First-principles data

With r2SCAN, we obtain for a vanadium-on-tantalum substitution in trigonal Ta2C in P-3m1, #164 (Δμ_i ≤ 0 and vacancy E_f ≥ 0 as the only bounds on the rich limits, no limits from other compounds) (remark: not checked against measurements) a solution energy of V under Ta-rich conditions, relative to bulk V of 0.51 eV and a solution energy of V under C-rich conditions, relative to bulk V of -0.58 eV. With RPBE on rescaled r2SCAN geometries, we obtain for B trapped at a vacancy of Ta in TaSi2 in P6222 (B next to 4 Si, including the vacancy's formation, B taken from B2H6 with release of H2, removed Ta referred to the pure element) (remark: not checked against measurements) an energy of solution ΔE_sol (ZPE not included) of 4.14 eV and an E_sol incl. r2SCAN ZPE of 3.83 eV. Calculations on a-SiOₓ with x = 1.5 and one extra Ni atom (q = +1, midgap Fermi level, mean over the most stable site in each supercell) with DD-PBE0 on r2SCAN geometries (remark: not checked against measurements; the glass is a bond-switching model; this method may prefer other sites) yield an E_sol (ref. free Ni atom) of -0.53 eV. With PBEsol on r2SCAN geometries, we obtain for an iron-on-zirconium substitution in hexagonal ZrB2 in P6/mmm, #191 (Δμ_i ≤ 0 and vacancy E_f ≥ 0 as the only bounds on the rich limits, no limits from other compounds) (remark: not checked against measurements; may not be converged with the cell's size) a solution energy of Fe under Zr-rich conditions, relative to bulk Fe of 4.22 eV and a solution energy of Fe under B-rich conditions, relative to bulk Fe of 0.97 eV. With PBEsol on r2SCAN geometries, we obtain for Sn on Al's site in Ni2Al3 in P-3m1 (the lowest of the inequivalent sites) (remark: not checked against measurements) a solution energy of Sn relative to bulk Sn and bulk Al of 0.61 eV. Calculations on a calcium-on-silicon substitution in tetragonal WSi2 in I4/mmm, #139 (Δμ_i ≤ 0 and vacancy E_f ≥ 0 as the only bounds on the rich limits, no limits from other compounds) with RPBE on r2SCAN geometries (remark: not checked against measurements; may not be converged with the cell's size) yield a solution energy of Ca under W-rich conditions, relative to bulk Ca of 3.32 eV and a solution energy of Ca under Si-rich conditions, relative to bulk Ca of 3.77 eV. With PBEsol on r2SCAN geometries, we obtain for a lanthanum-on-titanium substitution in tetragonal Ti2CN in I41/amd, #141 (ordered alloy) (remark: not checked against measurements) a solution energy of La relative to bulk La and bulk Ti of 6.25 eV. Calculations on an La atom inserted into amorphous ZrSiO4 (q = +3, midgap Fermi level, mean over the most stable site in each supercell) with r2SCAN+rVV10 on r2SCAN geometries (remark: not checked against measurements; a learned potential made the glass) yield a solution energy relative to bulk La of -6.14 eV and an E_sol (ref. free La atom) of -10.35 eV. Calculations on Ti on Ta's site in TaN in P-62m (the lowest of the inequivalent sites, rich limits set by the pure elements or spontaneous vacancies, ignoring other compounds) with RPBE on r2SCAN geometries (remark: not checked against measurements; may not be converged with the cell's size) yield a solution energy of Ti under Ta-rich conditions, relative to bulk Ti of -1.37 eV and a solution energy of Ti under N-rich conditions, relative to bulk Ti of -3.34 eV. With r2SCAN, we obtain for an Bi atom inserted into amorphous La2O3 (q = +3, midgap Fermi level, mean over the most stable site in each supercell) (remark: not checked against measurements; a learned potential made the glass; the glass settled further in some cells) a solution energy relative to bulk Bi of 0.59 eV and an E_sol (ref. free Bi atom) of -1.69 eV. With RPBE on r2SCAN geometries, we obtain for Bi on Al's site in CuAl2 in I4/mcm (remark: not checked against measurements) a solution energy of Bi relative to bulk Bi and bulk Al of 1.32 eV. Calculations on a germanium-on-niobium substitution in cubic NbC in Fm-3m, #225 with optB86b-vdW on r2SCAN geometries (remark: not checked against measurements) yield a solution energy of Ge relative to bulk Ge and bulk Nb of 4.51 eV. With r2SCAN, we obtain for a zinc-on-boron substitution in hexagonal TiB2 in P6/mmm, #191 (Δμ_i ≤ 0 and vacancy E_f ≥ 0 as the only bounds on the rich limits, no limits from other compounds) (remark: not checked against measurements; may not be converged with the cell's size) a solution energy of Zn under Ti-rich conditions, relative to bulk Zn of 2.38 eV and a solution energy of Zn under B-rich conditions, relative to bulk Zn of 4.06 eV. Calculations on a cobalt-on-silicon substitution in orthorhombic RhSi in Pnma, #62 with PBEsol on r2SCAN geometries (remark: not checked against measurements) yield a solution energy of Co relative to bulk Co and bulk Si of 3.23 eV. Calculations on an Sn atom inserted into amorphous HfO2 (q = +3, midgap Fermi level, mean over the most stable site in each supercell) with r2SCAN+rVV10 on r2SCAN geometries (remark: not checked against measurements; a learned potential made the glass; the glass settled further in some cells) yield a solution energy relative to bulk Sn of 1.77 eV and an E_sol (ref. free Sn atom) of -1.62 eV. With r2SCAN, we obtain for beryllium in an interstitial position in hexagonal MoC in P-6m2, #187 (remark: not checked against measurements) a solution energy of Be relative to bulk Be of 0.40 eV. With r2SCAN, we obtain for tantalum in an interstitial position in trigonal Nb2N in P-31m, #162 (remark: not checked against measurements; a lower, disordered structure isn't counted; it pushes an atom of Nb off its site) a solution energy of Ta relative to bulk Ta of 7.85 eV. Calculations on an extra Ru atom in amorphous WO3 (charge +4, Fermi level at mid-gap, mean over cells' lowest sites) with HSE06 on r2SCAN geometries (remark: not checked against measurements; a learned potential made the glass; the glass settled further in some cells) yield an E_sol (ref. free Ru atom) of -7.97 eV. With r2SCAN+rVV10 on rescaled r2SCAN geometries, we obtain for the bound B–vacancy pair, with the vacancy on the Si site, in hexagonal NbSi2 in P6222, #180 (B coordination: 7 Si + 5 Nb, incl. E_f(V_Si) vs. elemental Si, B source: B2H6, H2 released) (remark: not checked against measurements) an energy of solution ΔE_sol (ZPE not included) of 1.71 eV and an E_sol incl. r2SCAN ZPE of 1.32 eV. With r2SCAN, we obtain for a rhodium-on-nitrogen substitution in hexagonal VN in P-6m2, #187 (remark: not checked against measurements; may not be converged with the cell's size) a Rh impurity formation energy, referenced to bulk Rh and N2 of 9.35 eV. With PBEsol on r2SCAN geometries, we obtain for Y dissolved interstitially in a-Si:H with 10% H (q = 0, average of the lowest-energy sites of the cells) (remark: not checked against measurements; a learned potential made the glass; charge or spin leaves the guest in some cells; the glass settled further in some cells) a solution energy relative to bulk Y of -1.15 eV and an E_sol (ref. free Y atom) of -5.77 eV. Calculations on a gold-on-carbon substitution in trigonal W2C in P-31m, #162 (lowest-energy inequivalent site, rich limits bounded by the elemental phases or spontaneous vacancy formation, competing compounds not considered) with optB86b-vdW on r2SCAN geometries (remark: not checked against measurements) yield a solution energy of Au under W-rich conditions, relative to bulk Au of 5.66 eV and a solution energy of Au under C-rich conditions, relative to bulk Au of 5.82 eV. With RPBE on rescaled r2SCAN geometries, we obtain for the bound Cl–vacancy pair, with the vacancy on the W site, in hexagonal WC in P-6m2, #187 (Cl at W vacancy, 5 W and 5 C neighbours, host C displaced off lattice sites, vacancy formation included, Cl2 gas and elemental W references) (remark: not checked against measurements) an energy of solution ΔE_sol (ZPE not included) of 8.57 eV and an E_sol incl. r2SCAN ZPE of 8.62 eV. With PBEsol on r2SCAN geometries, we obtain for a scandium-on-silicon substitution in cubic NiSi2 in Fm-3m, #225 (remark: not checked against measurements) a solution energy of Sc relative to bulk Sc and bulk Si of -0.45 eV. With PBEsol on rescaled r2SCAN geometries, we obtain for hydrogen in an interstitial position in cubic CoSi in P213, #198 (energetically preferred site, H with 3 Co and 3 Si neighbors, referenced to H2 gas) (remark: not checked against measurements) an energy of solution ΔE_sol (ZPE not included) of 0.60 eV and an E_sol incl. r2SCAN ZPE of 0.68 eV. Calculations on a niobium-on-gold substitution in cubic AuAl2 in Fm-3m, #225 (Δμ_i ≤ 0 and vacancy E_f ≥ 0 as the only bounds on the rich limits, no limits from other compounds) with r2SCAN (remark: not checked against measurements) yield a solution energy of Nb under Au-rich conditions, relative to bulk Nb of 3.94 eV and a solution energy of Nb under Al-rich conditions, relative to bulk Nb of 2.48 eV. Calculations on one excess Pb atom in organosilicate low-k dielectric (SiCOH) with 1/4 of bridges as CH2 (q = 0, average of the lowest-energy sites of the cells) with DD-PBE0 on r2SCAN geometries (remark: not checked against measurements; the glass is a bond-switching model) yield an E_sol (ref. free Pb atom) of -0.47 eV. Calculations on a silicon-on-nitrogen substitution in tetragonal Ta4N3 in I4/mmm, #139 (ordered-vacancy NaCl-type structure, most stable of the symmetry-inequivalent sites) with PBEsol on r2SCAN geometries (remark: not checked against measurements) yield a Si impurity formation energy, referenced to bulk Si and N2 of 5.66 eV. Calculations on an iridium-on-osmium substitution in cubic OsAl in Pm-3m, #221 with optB86b-vdW on r2SCAN geometries (remark: not checked against measurements) yield a solution energy of Ir relative to bulk Ir and bulk Os of -1.24 eV. With RPBE on rescaled r2SCAN geometries, we obtain for the bound Br–vacancy pair, with the vacancy on the Si site, in orthorhombic TiSi2 in Cmcm, #63 (lowest-energy V_Si site, Br coordination: 4 Ti + 8 Si, incl. E_f(V_Si), μ_Br from Br2(g), μ_Si from pure Si) (remark: not checked against measurements) an energy of solution ΔE_sol (ZPE not included) of 3.24 eV and an E_sol incl. r2SCAN ZPE of 3.26 eV. Calculations on an extra Nb atom in amorphous Mo2C (relaxed from the largest voids, mean over sites) with PBEsol on r2SCAN geometries (remark: not checked against measurements; a learned potential made the glass) yield a solution energy relative to bulk Nb of 0.44 eV. With PBEsol on r2SCAN geometries, we obtain for La on Sc's site in ScAl in Pm-3m (remark: not checked against measurements; may not be converged with the cell's size) a solution energy of La relative to bulk La and bulk Sc of 0.90 eV.